Computed values

Task: estimate the r²SCAN+U result for CsMoO(P₂O₇) (P2₁/c, No. 14).
Answer: nearest neighbours (P–O) 1.48 Å, nearest neighbours (Mo–O) 1.67 Å and nearest neighbours (Cs–O) 3.13 Å

Q: What does r2SCAN meta-GGA give for Li3CrH6 (R-3c)?
A: The electrons per atom (filled shells, Cr 3d) is 4.9, the band centre from the valence band top (filled shells, Cr 3d) is -0.85 eV, the electrons per atom (filled shells, H 1s) is 1.4 and the band centre from the valence band top (filled shells, H 1s) is -2.21 eV.